[DFT (PBEsol)] intermetallic Ru3Zn (space group P-6m2), +1% biaxial strain in the (10-10) plane: calculated VBM–CBM gap = 0.0 eV
[DD-r2SCANH] GaAl2As2Sb (space group I-4m2), +1.5% uniaxial strain along [100]: calculated VBM–CBM gap = 1.6 eV
[r2SCAN meta-GGA] CdSiF6 (space group R-3): calculated VBM–CBM gap = 6.0 eV
[DFT-LDA] ZrRhSb (space group F-43m): calculated VBM–CBM gap = 1.2 eV